Compound  Symmetry  Case  Theory  Remark  Result
uncoated Cu₂O(111) substrate  -  ordered monolayer of the sulfonic acid C4H10O3S (R-SO3H → RSO3* + H*, R = butyl, H* on a surface anion), 4.84 molecules/nm², 3 per cell  r2SCAN+rVV10 on rev-vdW-DF2 geometries  this kind of calculation missed its lab check; such changes were mostly too negative; a non-stoichiometric surface may be more stable; not every molecule is bonded to the surface; protons moved, so the layer isn't quite the equation's product; includes a rearrangement of the surface  ΔWF upon coating (vacuum-level offset, band bending not included) -1.46 eV
surface reaction BN(CH₃)₂_ads → N(CH₃)₂_ads + B_ads on single-crystal W(110)  -  -  optB88-vdW//rev-vdW-DF2  not checked against measurements  ΔE_rxn (species adsorbed separately) 0.47 eV
the reaction Mo(C6H6)2* → Mo(cyclo[CCHCHCHCHCH])(C6H6)* + H* on Si-terminated tetragonal MoSi2(112)  -  -  harmonic transition-state theory on RPBE//rev-vdW-DF2  the barrier may be too low, as DFT didn't follow the whole path; no saddle, as the path falls straight to the products; the reactant is unbound in this method, so this means little  lg(k_fwd/s⁻¹) at 200 °C 9.4; lg(k_fwd/s⁻¹) at 300 °C 9.9; lg(k_fwd/s⁻¹) at 400 °C 10.3
amorphous In-Ga-Zn oxide (In:Ga:Zn = 4:2:3)  -  Zn atom (bonded to 4 O; 3.49 Å from the defect) at an O vacancy (charge 0; the missing O was bonded to 2 In and 2 Ga; nearest metals Ga at 1.5 Å, Ga at 1.9 Å, In at 2.4 Å, In at 2.5 Å and Zn at 3.5 Å)  r²SCAN  such values missed their lab check; a learned potential made the glass; it may ionize in a larger cell  QCC C_Q for Zn-67 -22.1 MHz; asymmetry ηQ of the quadrupole coupling tensor 0.39
P42/nmc tetragonal ZrO₂, Al on 6.25% of cation sites, compensating O vacancies on 1.56% of O sites  -  epitaxially strained to the (111) plane of the polar phase at -3% biaxial strain, in its own lowest-energy orientation, single Zr₃₀Al₂O₆₃ SQS  r²SCAN  not checked against measurements  shortest pseudocubic lattice parameter 5.068 Å; intermediate pseudo-cubic cell parameter 5.078 Å; largest pseudocubic lattice parameter 5.272 Å
bond breaking in a free MoCl molecule to give neutral Mo and Cl atoms  -  -  B2GP-PLYP-D3(BJ)//ωB97X-D3(BJ)  not checked against measurements  bond dissociation energy at 0 K 3.84 eV
BC* on γ-TiAl(110) with Al termination  -  -  rev-vdW-DF2  -  shortest B-Ti distance (adsorbate B, surface Ti) 2.15 Å; shortest B-Al distance (adsorbate B, surface Al) 2.30 Å; shortest C-Al distance (adsorbate C, surface Al) 2.10 Å; shortest C-Ti distance (adsorbate C, surface Ti) 2.13 Å; d_B–C of the adsorbed species 1.56 Å
bare noncrystalline HfO₂  -  reaction [C6H7N]* + MoCl5 → [C6H7N]·MoCl5 at a full inhibitor layer of aniline (bound by aniline → C6H6N* + H*; 1.7 per nm²), 1.19 nm² supercell, gas pressure 10 Pa  transition-state theory on HSE06-D3(BJ)//r2SCAN+rVV10  not checked against measurements; one patch of a glass that a learned potential made; with estimated vibrations  Arrhenius activation energy for reaction from the adsorbed state (400 °C) 1.54 eV; log10 of the surface reaction rate constant relative to the adsorbed state, k in s⁻¹, T = 400 °C 1.7; log10 of the reactive sticking probability at 400 °C -7.9
isolated neutral S–Br atom pair  -  lowest-energy state found, zero impact parameter, as a function of c.m. collision energy  scalar-relativistic Hartree-Fock  not checked against measurements  turning-point distance for a collision energy of 1000 eV 0.520 Å; turning-point distance for a collision energy of 3000 eV 0.3433 Å
an adlayer of CH3 on Al/Ni-terminated NiAl(110)  -  0.94 nm² cell  rev-vdW-DF2  -  work function at an adsorbate density of 9.6 nm⁻² 4.11 eV; average Bader charge per adsorbate at a coverage of 9.6 nm⁻² -0.58 e; work function at an adsorbate density of 10.7 nm⁻² 4.25 eV; average Bader charge per adsorbate at a coverage of 10.7 nm⁻² -0.58 e
TaC  Fm-3m  Pt migration by the vacancy mechanism, on C's site, paired with a vacancy of C  r²SCAN  not checked against measurements; activation energies built on it missed their lab check  3D migration barrier 3.42 eV; highest transition-state energy among the impurity hops, referenced to the ground-state impurity–vacancy complex 2.82 eV
amorphous In-Ga-Zn oxide (In:Ga:Zn = 5:1:6)  -  metal atom (of those within 4 Å) whose 1s level changes most at an O vacancy (charge +2)  r2SCAN ΔSCF  not checked against measurements; a learned potential made the glass; without the cell's charged background, about 0.2 eV higher per unit of positive charge; some sites aren't minima in HSE06; some sites include a lasting rearrangement of the glass  In 3d BE shift vs. the defect-free film's In mean (average of 8 In sites) 0.32 eV; ΔEB(In 3d) relative to the In average in the defect-free film (minimum of 8 In sites) 0.02 eV; In 3d chemical shift with respect to the average In 3d binding energy in the defect-free film, highest of 8 sites where that atom is indium 0.52 eV; In 3d BE shift vs. the defect-free film's In mean (average of the 4 sites with 4 O as bonded neighbors) 0.37 eV; In 3d BE shift vs. the defect-free film's In mean (average of the 3 sites with 5 O as bonded neighbors) 0.31 eV
O₃ adsorbate on a bare m-ZrO₂(1̄11) slab  -  associative (non-dissociative) adsorption at 0.75 nm⁻²  RPBE-D3//r2SCAN+rVV10  -  E_slab+ads − E_slab − E_ads,free -0.24 eV
the reaction CH2NH2* → CHNH2* + H* on Ru/Si-terminated CsCl-type RuSi(110)  -  -  RPBE//rev-vdW-DF2  not checked against measurements  ΔE_rxn (species adsorbed separately) 0.26 eV
amorphous mixed oxide of indium, gallium and zinc in the atomic proportions 5:1:3  -  Zn atom (bonded to 5 O; 3.88 Å from the defect) at interstitial H (charge +1; as a hydroxyl; nearest metals Zn at 2.3 Å, Zn at 2.6 Å, In at 2.6 Å, In at 2.6 Å and Ga at 2.8 Å)  LAK on r2SCAN geometries  such values missed their lab check; a learned potential made the glass; the sign means little, as η is near 1  QCC C_Q for Zn-67 19.6 MHz
the B20 CoSi(001) / 7.8 F atoms per nm² / B20 CoSi(001) junction  -  listed from the bottom up, close-packed rows parallel  r²SCAN  an idealized interface  net areal charge of the F from Bader (QTAIM) partitioning -7.0 e/nm²
bare Co(0001)  -  reaction Hf(NMe2)4 → C8H23HfN4* + H* (by C-H scission; Hf(NMe2)4 = tetrakis(dimethylamido)hafnium) at a full inhibitor layer of ethanol (bound by EtOH → C2H5O* + ½ H2; 5.4 per nm²), 1.47 nm² cell, gas at 10 Pa  transition-state theory on rev-vdW-DF2//r2SCAN+rVV10  not checked against measurements; an unconfirmed saddle; assumes that the H is carried off; the inhibitors move aside, over an unknown barrier; with estimated vibrations  log10 of the site-normalized net reaction rate in s⁻¹ at 150 °C, with competing channels neglected -21.6; log10 of the site-normalized net reaction rate in s⁻¹ at 250 °C, with competing channels neglected -18.5; log10 of the site-normalized net reaction rate in s⁻¹ at 350 °C, with competing channels neglected -16.4
Ga1 In1 O4 Zn1  #10  vacancy–vacancy complex (VO–VGa), cation-ordered supercell, global-minimum configuration found per charge state  HSE  not checked against measurements  P_min (q = -1, EF at VBM), lowest principal value of the elastic dipole tensor Pij (P > 0 for expansion) -0.6 eV; elastic dipole tensor, middle principal component, q = -1, EF at VBM, positive if the defect expands the lattice 7.9 eV; maximum eigenvalue of the elastic dipole tensor Pij for q = -1 and EF = E_VBM (positive = expansive) 9.9 eV
amorphous mixed oxide of indium, gallium and zinc in the atomic proportions 2:2:1  -  In atom (bonded to 6 O; 3.54 Å from the defect) at interstitial H (charge -1; as H on metal; nearest metals Ga at 1.6 Å, Ga at 2.4 Å, Zn at 2.5 Å, Zn at 3.0 Å and In at 3.5 Å)  HSE06 on r2SCAN geometries  such values missed their lab check, which had only other elements; a learned potential made the glass; usually not the lowest form at this charge; includes a lasting rearrangement of the glass  ¹¹⁵In C_Q 296 MHz
an interstitial N2 molecule in amorphous Ga-Zn oxide (Ga:Zn = 5:1)  -  charge 0, as an N2 molecule, with N bonded to no metal, and N bonded to no metal  r²SCAN  a learned potential made the glass  internuclear separation of the bonded N–N pair 1.092 Å; ω_max of the defect (harmonic, host fixed) 2408 cm⁻¹; average Bader effective charge of the N in question -0.04 e
zinc blende ZnSe  #216  Mg replacing Zn (MgZn)  r²SCAN  -  net atomic charge of Mg from Bader analysis, defect charge state 0 1.64 e
4H-SiC  P63mc  N on C's site next to interstitial O, 4H polytype, charge +1, Cs symmetry, local vibrational mode: the 2nd highest of 2, in a phonon gap  RPBE at r2SCAN's lattice  its lab check passed, but had no case like this  harmonic wavenumber 716 cm⁻¹
P21/c HfO₂ with 6.25% of the cations replaced by Ce  -  epitaxially strained to the (001) plane of the polar phase at -1% biaxial strain, in its own lowest-energy orientation, single Hf₃₀Ce₂O₆₄ SQS  r2SCAN+rVV10  -  CN_eff(Ce) 6.6; mean bond distance of Ce to its bonded neighbours 2.235 Å; CN_eff(Hf) 6.7; mean bond distance of Hf to its bonded neighbours 2.119 Å; CN_eff(O) 3.4; mean bond distance of O to its bonded neighbours 2.125 Å
O vacancy with 2 H added, near the interface between amorphous SiO₂ and the amorphous InGaZnO₄ beneath it (model 2)  -  0.4 Å deep in a-SiO₂, measured from interface 1  HSE  one site in one model; includes a wider rearrangement of the stack; the passivant doesn't stay bonded at the defect; an unsure charge correction; its depth differs with its charge; not checked against measurements  DFT reaction energy of passivation against H₂ molecules, EF at mid-gap in amorphous InGaZnO₄ (negative values exothermic) -3.49 eV